DFT results

Task: estimate the r2SCAN+rVV10 result for a shorted FeCAP made of (111)-oriented Pca21 Hf0.5Zr0.5O2 and Ru(0001) electrodes (6 cation planes thick, ordered alloy, hcp Ru strained to fit the film, abrupt single-domain model, polarization counted from cubic fluorite, polarized from bottom to top, with one added H atom just above cation plane 1 from the bottom (by its place in the cubic fluorite), one per 45 Å², neutral cell, planes counted from the interface that the polarization points away from) (remark: not checked against measurements).
Answer: mean cation Bader charge q_Bader in cation plane 1 2.53 e, mean cation Bader charge q_Bader in cation plane 2 2.66 e, mean cation Bader charge q_Bader in cation plane 3 2.67 e, mean cation Bader charge q_Bader in cation plane 4 2.67 e, mean cation Bader charge q_Bader in cation plane 5 2.67 e and mean cation Bader charge q_Bader in cation plane 6 2.51 e